Within PBEsol on HSE06 geometries, the aluminum-hydrogen pair (Al_{Zr}–Hᵢ) in ZrHfO₄ (space group Pc) (polar orthorhombic phase, Hf and Zr in alternate (001) planes, charge -1, spin 1/2, about C1 symmetry, nucleus: Hf with 7 O at 2.05 to 2.27 Å, 3.28 Å from the atom with the most spin) (remark: hardly checked against measurements for such a metal; this charge is never the stable one; the isotropic part lacks core polarization) is found to have an isotropic hyperfine coupling constant of ¹⁷⁷Hf of -4.85 MHz and a ¹⁷⁷Hf anisotropic hyperfine parameter b (A∥ = a + 2b) of 4.29 MHz.
Vanadium incorporated on the hafnium sublattice in monoclinic HfO₂ (charge +2, spin 1/2, about C1 symmetry, nucleus: Hf with 7 O at 2.02 to 2.25 Å, 2.2 Å from the atom with the most spin) was studied in HSE06 (remark: hardly checked against measurements for such a metal; a lower, rearranged state exists; the isotropic part lacks core polarization), where its isotropic hyperfine coupling constant of ¹⁷⁷Hf equals -13.6 MHz and its ¹⁷⁷Hf anisotropic hyperfine parameter b (A∥ = a + 2b) equals -0.76 MHz.